When a Si vacancy with added 2 H near the interface of SiO2 on 4H-SiC(11-20) (2.3 Å into the 4H-SiC from interface 1) is calculated with TASK (remark: one site in one model; the same calculation in HSE06 missed its lab check), the transition level above valence band of 4H-SiC (-1/-2) is 2.01 eV.